Task: estimate the HSE06 hybrid DFT result for CsAlS2 (C2/c, no. 15) (-2.25% [010] uniaxial strain).
Answer: computed smallest direct gap 4.562 eV, energy relative to the unstrained cell 0.958 meV/atom and uniaxial stress, positive in tension -0.407 GPa

Task: estimate the HSE06+D3 result for PNO2F6 (C2/m, no. 12) (-2% (001) biaxial strain).
Answer: computed smallest direct gap 5.784 eV, energy relative to the unstrained cell 2.292 meV/atom and mean in-plane stress, positive in tension -0.814 GPa

Task: estimate the DD-RSH-CAM result for C20H14N2 (P-1) (at 2 GPa).
Answer: computed smallest direct gap 3.767 eV

Task: estimate the HSE06 hybrid DFT result for Sn2Cd6S7Se (P3m1, no. 156).
Answer: computed smallest direct gap 1.693 eV and median energy of the optical transitions 5.681 eV